Formula	Symmetry	Method	Remark	Mean electron mass [m_e]
monoclinic Mg₂Zn₃CdSe₂Te₄	C2	r2SCAN	-	0.14
TaNbV2O10	Amm2	TASK	doubtful	1.26
trigonal KCdBiCl₆	P312	r2SCAN	-	1.16
rhombohedral Cd₄HgTe₅	R3m	PBEsol	-	0.03
tetragonal NaBGeO₄	I4̄	r2SCAN	-	0.52
trigonal SrCa₂Te₃	P3̄m1	optB88-vdW	-	0.33
rhombohedral Na₅LiO₆	R32	r2SCAN	-	0.62
Al4N3P	I-42m	HLE17	-	0.29
trigonal GeAs₄STe₆	P3̄m1	r2SCAN	-	0.19
monoclinic K₂TlGaSe₆	Cm	OFR2	doubtful: the gap is so narrow that the bands may be inverted	0.52
rhombohedral YGaO₃	R3̄c	MS0	-	0.51
tetragonal KAgGa₂S₄	I4̄2m	AM05	-	0.20
Ba2CN2BrCl	Cm	HSE06	-	0.46
rhombohedral HgCd₃S₂Se₂	R3m	OFR2	doubtful: the gap is so narrow that the bands may be inverted	0.04
Lu3AlC2F4	Cm	PBEsol	-	0.65
orthorhombic LuGa₂N₃	Imm2	r2SCAN	-	0.24
orthorhombic Mg₃CdO₄	Imm2	PBEsol	-	0.29
orthorhombic InGa₄Sb₅	Imm2	HSE06	-	0.03
monoclinic Ba₂BiSbO₅	P2₁	PBEsol	-	0.60
Cd2Zn2Se3Te	R3m	r2SCAN	-	0.11
monoclinic Na₃InP₂O₈	C2/m	mTASK	-	0.75
tetragonal Sr₂AlBiO₆	I4/m	PBEsol	-	0.37
monoclinic Ag₂AcScSe₄	P2/m	WC	doubtful	0.54
tetragonal Ti₂Rh₂BiAs	P4̄m2	HSEsol	doubtful	0.68
monoclinic Sr₅SeS₃Te	Cm	PBEsol	doubtful	0.39
Ba2GaO3Cl	P4/nmm	r²SCAN+rVV10	-	0.39
YAlCO	P63mc	PBEsol	-	0.47
triclinic KGaF₃	P1̄	r2SCAN	-	0.96
orthorhombic Na₂Pd₃Se₄	Fmmm	r2SCAN	doubtful: the gap is so narrow that the bands may be inverted	0.37
rhombohedral BaCaSe₂O₆	R3̄	PBEsol	-	2.43
ZnIn3AsTe4	P1	r2SCAN	-	0.10
monoclinic CdHg₂MgSSe₃	Pm	PBEsol	doubtful: the gap is so narrow that the bands may be inverted	0.04